Simulation summary

Pa2Pd2Bi intermetallic (space group P4/mbm), element: Pd by r2SCAN, with a core hole => mean Pd 3d5/2 binding energy with a core hole 337.47 eV, range of the Pd 3d5/2 binding energies over the sites 0.00 eV
thallium palladium selenide (Tl2Pd5Se6) (space group R-3m), element: Pd by r2SCAN, with a core hole => mean Pd 3d5/2 binding energy with a core hole 336.34 eV, range of the Pd 3d5/2 binding energies over the sites 1.18 eV
potassium palladium selenide (K2Pd5Se6) (space group P-3m1), element: Pd by r2SCAN, with a core hole => mean Pd 3d5/2 binding energy with a core hole 336.17 eV, range of the Pd 3d5/2 binding energies over the sites 2.11 eV
NdPdTl (space group P-62m) by r2SCAN, with a core hole => mean Pd 3d5/2 binding energy with a core hole 336.35 eV, range of the Pd 3d5/2 binding energies over the sites 0.22 eV